| Crystal | Symmetry | System | Theory | Computed energy gap [eV] | experiment |
|---|---|---|---|---|---|
| Ge1 S1 | - | sheet | HSE06@PBE | 1.96 | - |
| Ca1 Cs1 H3 | No. 221 | (111) plane strained biaxially by +2%, remaining dimensions unchanged | PBEsol | 2.84 | - |
| Mn1 Nb2 O6 | No. 136 | - | PBE | 0.46 | - |
| Pb1 Te1 | No. 194 | - | r2SCAN+rVV10 | 0.34 | Pb1 Te1 (Fm-3m): band gap = 0.32 eV (direct) |
| O6 Pb2 Ti1 Zr1 | No. 25 | - | revPBE | 2.37 | - |
| cubic perovskite SrNbO3 | No. 221 | -1.2% (001) biaxial strain | SCAN | 0.00 | - |
| Re4 Se5 Te3 | No. 156 | same cell size and shape as W4Se5Te3 | PBE+D3(BJ) | 0.00 | - |
| B1 Sb1 | No. 194 | - | HSEsol | 0.00 | - |